Computed values

Compound, Symmetry, Functional, Result
B11 TiAu, P4/nmm, AM05, density of states within about 0.2 eV of the Fermi energy 0.534 states/eV per atom; mean Fermi speed 4.180 10⁵ m/s
MgZnC, "P-43m, cubic", HSE06, threshold energy for strong absorption (10 per micrometer) 3.075 eV; 589 nm reflectivity 26.54 %; n(589 nm) 3.114; 589 nm extinction coefficient 0.173; n(193 nm) 2.508; 193 nm extinction coefficient 1.713
NbMoCN, "P3m1, trigonal", r2SCAN, average volume per atom 10.8 Å^3/atom
COTe, "R3m, rhombohedral", optB88-vdW, hole effective mass (harmonic mean over directions) 1.486 m0